Simulation summary

Q: What does HSE06@PBE give for HfZrGeSnO8 in I-4?
A: The theoretical energy band gap is 5.04 eV.

Q: What does r2SCAN meta-GGA give for Zr2Si3O10 in C2?
A: The formation energy is -3.16 eV atom⁻¹.

Task: estimate the DFT (PBE) result for PbSi11 in #8.
Answer: mean atomic volume 21.8 Å³ per atom

Q: What does DFT (PBE) give for Co8MoNbTa2 in #156 (+0.8% uniaxial strain along [0001])?
A: The mean atomic volume is 12.7 Å³ per atom.